First-principles data

Crystal & Symmetry & System & Functional & Remark & Result \\
\hline
Cs3IO5 & Cmcm & Cl on O's site, site 8g at 0.19 0.75 0.25 & r2SCAN with HSE06 band edges & - & ε(0/+) − Ev 1.48 eV; donor ionization energy (0/+) 2.50 eV; acceptor ionization energy (−/0) 2.44 eV; Ec − ε(−/0) 1.54 eV \\
Cl4SSm2 (100) surface & C2/c & top layer Cl, then Sm & r2SCAN meta-GGA & - & vertical relaxation of surface chlorine (negative towards the centre of the slab) 0.08 Å \\
lanthanum silver titanium oxide LaAgTiO4 & P4/nmm & (100) surface plane, top layer LaAgTiO4, then LaAgTiO4 & r2SCAN meta-GGA & - & energy of filled surface states above the top of the valence band 0.14 eV; mean tensile surface stress (τ11 + τ22)/2 -0.2 N/m \\
indium gallium zinc oxide InGaZnO4 & P2/m & N_O–F_i pair, ordered alloy phase & HSE06 hybrid DFT & N_O–F_i(0) can rearrange into a lower defect; the host may rearrange around N_O–F_i(0); N_O–F_i can rearrange into a lower defect; F_i can rearrange into a lower defect & pair binding energy (neutral pair from neutral constituents, positive if bound) 1.32 eV \\